Simulation summary

Formula, Case, Functional, Remark, Result
amorphous SiO2 with 4.1 OH per nm², "band of the Si-O stretch of OH bonded to Hf and Si (one mode per cell) at the reacting site before the step O-H* + O-Hf(OMe)3* → (O)2Hf(OMe)2* + MeOH (earlier: Hf(OMe)4 monomer binds at O-H and loses OMe as MeOH), 1.5 nm² cell", PBEsol, "not checked against measurements; one small patch, and a learned potential made the glass; rough, from few k-points", per-cell infrared absorption intensity summed over x and y in the surface plane 170 km/mol
"Si(111), with one H on each top Si atom", "band of the C-H stretch of CH2 bonded to C and N (the higher in wavenumber of 2 such; 3 modes per cell) at the reacting site after the step Si-H* + Hf(NEtMe)4 → Si-Hf(NEtMe)3* + HNEtMe, 1.2 nm² cell", rev-vdW-DF2, not checked against measurements; the product may have lower forms, per-cell infrared absorption intensity for light polarized normal to the surface 3.6 km/mol